Calculated properties

Within Stillinger-Weber (force field), Cd3Hg2Zn2Te7 (space group R3m) (+2.25% equibiaxial strain in (0001), other strain components zero) is found to have an E_strained − E_unstrained of 10.92 meV/atom and a ⟨σ∥⟩ (tension positive) of 2.317 GPa. Within PBE, CaCu2O2 (space group I41/amd) (+1% biaxial strain in the (001) plane) is found to have an E_strained − E_unstrained of -0.015 meV/atom. Within PET-OMAD-S (machine-learned potential), cobalt antimony sulfide (space group P213) (uniaxially strained by -1% along [001]) is found to have an E_strained − E_unstrained of 1.247 meV/atom and an applied uniaxial stress (σ > 0 for tension) of -2.513 GPa. Within PET-OMAD-S (machine-learned potential), YZn3PAs2 (space group P-6m2) (+2.25% equibiaxial strain in (11-20), other strain components zero) is found to have an E_strained − E_unstrained of 10.12 meV/atom and a ⟨σ∥⟩ (tension positive) of 2.727 GPa. Within MACE-MPA-0 (machine-learned potential), CDA (space group P21/m) (uniaxially strained by -0.5% along [100]) is found to have an E_strained − E_unstrained of 0.079 meV/atom and an applied uniaxial stress (σ > 0 for tension) of -0.301 GPa. Within rev-vdW-DF2, Ge8SSe7 (space group Pm) (+2.4% biaxial strain in the (001) plane) is found to have an E_strained − E_unstrained of 7.083 meV/atom and a ⟨σ∥⟩ (tension positive) of 1.968 GPa. Within MS2, AgCrSeTe (space group R3m) (+1.5% biaxial strain parallel to (0001)) (remark: doubtful: it includes the strain energy of another functional's geometry) is found to have an E_strained − E_unstrained of 0.965 meV/atom. BaNi2GeAs (space group C2/m) (-2% uniaxial strain along [010]) was studied in SevenNet-0 (machine-learned potential), where its E_strained − E_unstrained equals 1.600 meV/atom and its applied uniaxial stress (σ > 0 for tension) equals -1.199 GPa. Within PBEsol, Ge5SiN8 (space group R-3m) (uniaxially strained by -1.2% along [1-100]) is found to have an E_strained − E_unstrained of 2.121 meV/atom and an applied uniaxial stress (σ > 0 for tension) of -5.615 GPa. Within PET-OMAD-S (machine-learned potential), CaAgZn (space group C2/m) (+0.75% biaxial strain parallel to (001)) is found to have an E_strained − E_unstrained of 0.631 meV/atom and a ⟨σ∥⟩ (tension positive) of 0.634 GPa. Ba3HfSn2O9 (space group P4/mmm) (+1% uniaxial strain along [110], other dimensions held) was studied in PET-MAD-S 1.6 (machine-learned potential), where its E_strained − E_unstrained equals 1.313 meV/atom and its applied uniaxial stress (σ > 0 for tension) equals 2.863 GPa. Si5C4Ge (space group Cm) (+0.8% biaxial strain parallel to (001)) was studied in PBEsol (remark: doubtful), where its E_strained − E_unstrained equals 1.227 meV/atom.